DFT results

Compound, System, Theory, Remark, Result
bare TiN(100) surface, "Cl atom (bonded to Ti, and to Ti of the surface; one of 4 alike) of intact adsorbed TiCl4, coverage 0.86 per nm²", RPBE ΔSCF on r2SCAN+rVV10 geometries, "its lab check passed, but had no case like this", Cl 2p3/2 core-level binding energy relative to E_F (calibrated against one experimental peak) 199.13 eV
amorphous HfO2 with 6.7 OH per nm², "Cl atom (in Cl3Hf; bonded to Hf; one of 2 alike) of the adsorbed product of the step O-H* + HfCl4 → O-HfCl3* + HCl, coverage 0.84 per nm²", HSE06 ΔSCF on r2SCAN+rVV10 geometries, "its lab check passed, but had no case like this; one small patch, and a learned potential made the glass; the product may have lower forms", Cl 2p3/2 XPS peak position on a binding-energy scale zeroed at the adsorbate-free surface's vacuum level and calibrated with one measured line 203.17 eV
Ru(0001) with one hcp-bound O atom per four top-layer Ru atoms (2×2 periodicity), "Cl atom (bonded to Si; one of 2 alike) of intact adsorbed Si(nPr)Cl3, coverage 0.99 per nm²", r2SCAN ΔSCF on r2SCAN+rVV10 geometries, "its lab check passed, but had no case like this; at best metastable, as a reacted form is lower; the hole is probably overscreened in this small cell; a charge-transfer final state, so the main line may lie higher", Cl 2p3/2 core-level binding energy relative to E_F (calibrated against one experimental peak) 200.42 eV
bare W(110) surface, "Cl atom (bonded to Mo) of intact adsorbed MoO2Cl2, coverage 0.88 per nm²", RPBE ΔSCF on r2SCAN+rVV10 geometries, "its lab check passed, but had no case like this; partly dissociated, with a bond stretched by over 18%; at best metastable, as a reacted form is lower", Cl 2p3/2 core-level binding energy relative to E_F (calibrated against one experimental peak) 197.88 eV
Si0.5Ge0.5(100)-(2×1) with the dangling bond of every dimer atom saturated by one H, "Cl atom (bonded to Al; one of 3 alike) of intact adsorbed AlCl3, coverage 0.82 per nm²", HSE06 ΔSCF on r2SCAN+rVV10 geometries, "its lab check passed, but had no case like this; one random arrangement of the alloy", Cl 2p3/2 XPS peak position on a binding-energy scale zeroed at the adsorbate-free surface's vacuum level and calibrated with one measured line 203.80 eV
"AlN(10-10), with one F on each top Al and one H on each top N", "Cl atom (bonded to Hf; one of 4 alike) of intact adsorbed HfCl4, coverage 1.08 per nm²", HSE06 ΔSCF on r2SCAN+rVV10 geometries, "its lab check passed, but had no case like this", Cl 2p3/2 XPS peak position on a binding-energy scale zeroed at the adsorbate-free surface's vacuum level and calibrated with one measured line 204.44 eV
(0001) surface of β-Si3N4 with NH2 and NH coverages of 6.0 and 6.0 nm⁻², "Cl atom (in AlCl2; bonded to Al; accepting an H bond from N; one of 2 alike) of the adsorbed product of the step N-H* + AlCl3 → N-AlCl2* + HCl, coverage 0.67 per nm²", r2SCAN ΔSCF on r2SCAN+rVV10 geometries, "its lab check passed, but had no case like this; the product may have lower forms", Cl 2p3/2 XPS peak position on a binding-energy scale zeroed at the adsorbate-free surface's vacuum level and calibrated with one measured line 202.68 eV
"fluorinated wurtzite ZnO(10-10), with 11.9 F per nm²", "Cl atom (in Cl3Hf; bonded to Hf) of reacted HfCl4 (split into Cl3Hf (on F, O and Zn) and Cl (on Zn)), coverage 0.75 per nm²", PBEsol ΔSCF on r2SCAN+rVV10 geometries, "its lab check passed, but had no case like this; the surface is metastable, as it has a lower form; other products may be lower", Cl 2p3/2 XPS peak position on a binding-energy scale zeroed at the adsorbate-free surface's vacuum level and calibrated with one measured line 205.02 eV
Ir(111) with a quarter monolayer of O adsorbed at fcc hollows in a (2×2) pattern, "Cl atom (bonded to Si, and to Ir of the surface) of intact adsorbed SiCl4, coverage 0.98 per nm²", RPBE ΔSCF on r2SCAN+rVV10 geometries, "its lab check passed, but had no case like this; at best metastable, as a reacted form is lower", Cl 2p3/2 core-level binding energy relative to E_F (calibrated against one experimental peak) 199.79 eV
amorphous InGaZnO4 bearing 6.9 OH groups per square nanometer, "Cl atom (in Cl5Si2; bonded to Si; one of 5 alike) of reacted Si2Cl6 (split into Cl5Si2 (on O) and Cl (on Ga)), coverage 0.86 per nm²", r2SCAN ΔSCF on r2SCAN+rVV10 geometries, "its lab check passed, but had no case like this; one small patch, and a learned potential made the glass; the surface is metastable, as it has a lower form; other products may be lower", Cl 2p3/2 XPS peak position on a binding-energy scale zeroed at the adsorbate-free surface's vacuum level and calibrated with one measured line 205.03 eV
"bare Si(100), with buckled dimers (p(2×2))", "Cl atom (in Cl2HSi; bonded to Si; one of 2 alike) of reacted SiHCl3 (split into Cl2HSi (on Si) and Cl (on Si)), coverage 0.85 per nm²", PBEsol ΔSCF on r2SCAN+rVV10 geometries, "its lab check passed, but had no case like this; other products may be lower", Cl 2p3/2 XPS peak position on a binding-energy scale zeroed at the adsorbate-free surface's vacuum level and calibrated with one measured line 204.72 eV
clean NiSi(010) surface (indexed in Pnma with b as the shortest axis), "Cl atom (bonded to B) of intact adsorbed BCl3, coverage 0.89 per nm²", PBEsol ΔSCF on r2SCAN+rVV10 geometries, "its lab check passed, but had no case like this; the thin slab distorts; the surface is metastable, as it has a lower form; at best metastable, as a reacted form is lower", Cl 2p3/2 core-level binding energy relative to E_F (calibrated against one experimental peak) 199.28 eV
bare Cu(111) surface, "Cl atom (in Cl2Mo; bonded to Mo, and to Cu of the surface; one of 2 alike) of the adsorbed product of the step MoCl3* → MoCl2* + Cl* (earlier: MoCl5 dissociates at its bond to Cl, then the fragment gives Cl to the face), coverage 1.14 per nm²", PBEsol ΔSCF on r2SCAN+rVV10 geometries, "its lab check passed, but had no case like this; the product may have lower forms", Cl 2p3/2 core-level binding energy relative to E_F (calibrated against one experimental peak) 198.41 eV
bare Rh(111), "Cl atom (in Cl2Si; bonded to Si, and to Rh of the surface; one of 2 alike) of reacted Si2Cl6 (split into 2 × Cl2Si (on Rh) and 2 × Cl (on Rh)), coverage 1.01 per nm²", PBEsol ΔSCF on r2SCAN+rVV10 geometries, "its lab check passed, but had no case like this; other products may be lower", Cl 2p3/2 core-level binding energy relative to E_F (calibrated against one experimental peak) 198.82 eV
"SiO2(101) (α-cristobalite, single SiOH: 4.9 nm⁻²)", "Cl atom (in AlCl2; bonded to Al; accepting an H bond from O; one of 2 alike) of the adsorbed product of the step O-H* + AlCl3 → O-AlCl2* + HCl, coverage 0.61 per nm²", PBEsol ΔSCF on r2SCAN+rVV10 geometries, "its lab check passed, but had no case like this; the product may have lower forms", Cl 2p3/2 XPS peak position on a binding-energy scale zeroed at the adsorbate-free surface's vacuum level and calibrated with one measured line 205.14 eV
Mo(110) surface with a 1/2 ML (2×1) oxygen overlayer in threefold sites, "Cl atom (in Cl3Hf; bonded to Hf, and to Mo of the surface) of reacted HfCl4 (split into Cl3Hf (on Mo and O) and Cl (on Mo)), coverage 0.89 per nm²", RPBE ΔSCF on r2SCAN+rVV10 geometries, "its lab check passed, but had no case like this; other products may be lower", Cl 2p3/2 core-level binding energy relative to E_F (calibrated against one experimental peak) 199.06 eV
"bare cubic TaN(100), distorted", "Cl atom (bonded to Ta of the surface) of reacted ClF3 (split into Cl (on Ta) and 3 × F (on Ta)), coverage 0.65 per nm²", RPBE ΔSCF on r2SCAN+rVV10 geometries, "its lab check passed, but had no case like this; the thin slab distorts; the surface is metastable, as it has a lower form; the slab is probably too thin, so it may be 0.4 eV off; other products may be lower", Cl 2p3/2 core-level binding energy relative to E_F (calibrated against one experimental peak) 198.33 eV
bare MgO(100) surface, "Cl atom (bonded to Si, and to Mg of the surface; Cl-Si 2.13 Å, Cl-surface Mg 2.74 Å) of intact adsorbed Si2Cl6, coverage 0.71 per nm²", HSE06 ΔSCF on r2SCAN+rVV10 geometries, "its lab check passed, but had no case like this; a bond of the surface opens", Cl 2p3/2 XPS peak position on a binding-energy scale zeroed at the adsorbate-free surface's vacuum level and calibrated with one measured line 204.00 eV
hydroxylated anatase TiO2(001) surface (4.7 terminal OH/nm²), "Cl atom (in Cl3Ti; bonded to Ti, and to Ti of the surface) of the adsorbed product of the step O-H* + TiCl4 → O-TiCl3* + HCl, coverage 0.78 per nm²", HSE06 ΔSCF on r2SCAN+rVV10 geometries, "its lab check passed, but had no case like this; the real surface's full reconstruction is left out; the product may have lower forms", Cl 2p3/2 XPS peak position on a binding-energy scale zeroed at the adsorbate-free surface's vacuum level and calibrated with one measured line 204.30 eV
bare InP(110) surface, "Cl atom (bonded to Hf; one of 2 alike) of intact adsorbed HfCl4, coverage 0.68 per nm²", HSE06 ΔSCF on r2SCAN+rVV10 geometries, "its lab check passed, but had no case like this", Cl 2p3/2 XPS peak position on a binding-energy scale zeroed at the adsorbate-free surface's vacuum level and calibrated with one measured line 203.62 eV
bare RuAl(110) surface, "Cl atom (in Cl4W; bonded to W; one of 2 alike) of reacted WCl6 (split into Cl4W (on Al and Ru) and 2 × Cl (on Al and Ru)), coverage 1.00 per nm²", r2SCAN ΔSCF on r2SCAN+rVV10 geometries, "its lab check passed, but had no case like this; other products may be lower", Cl 2p3/2 core-level binding energy relative to E_F (calibrated against one experimental peak) 198.62 eV
clean Ge(100)-p(2×2) with buckled dimers, "Cl atom (in Cl3Hf; bonded to Hf; Cl-Hf 2.30 Å) of the adsorbed product of the step HfCl4 → HfCl3* + Cl*, coverage 0.78 per nm²", PBEsol ΔSCF on r2SCAN+rVV10 geometries, "its lab check passed, but had no case like this; the product may have lower forms; less sure, as electrons probably drifted into a level that the hole pulls down", Cl 2p3/2 XPS peak position on a binding-energy scale zeroed at the adsorbate-free surface's vacuum level and calibrated with one measured line 204.25 eV
bare Co(0001) surface, "Cl atom (in Cl2MoO; bonded to Mo, and to Co of the surface) of the adsorbed product of the step MoO2Cl2 → MoOCl2* + O*, coverage 1.19 per nm²", r2SCAN ΔSCF on r2SCAN+rVV10 geometries, "its lab check passed, but had no case like this; the product may have lower forms", Cl 2p3/2 core-level binding energy relative to E_F (calibrated against one experimental peak) 198.72 eV
"CoSi2(111) (bare, Si-Co-Si termination)", "Cl atom (in Cl3Hf; bonded to Hf) of reacted HfCl4 (split into Cl3Hf (on Co and Si) and Cl (on Co and Si)), coverage 0.91 per nm²", RPBE ΔSCF on r2SCAN+rVV10 geometries, "its lab check passed, but had no case like this; other products may be lower", Cl 2p3/2 core-level binding energy relative to E_F (calibrated against one experimental peak) 198.34 eV